Calculated properties

a-InGaZnO4 at a low density of 5.53 g/cm³, O atom (bonded to 2 In and 1 Zn; 3.47 Å from the defect) at an O vacancy (charge +2; the missing O was bonded to 3 In; nearest metals In at 2.3 Å, In at 2.4 Å, In at 3.0 Å, Ga at 3.5 Å and In at 3.6 Å)
functional: HSE06 on r²SCAN geometries
remark: such values missed their lab check; a learned potential made the glass; includes a lasting rearrangement of the glass
nuclear quadrupole coupling constant C_Q of ¹⁷O: 6.12 MHz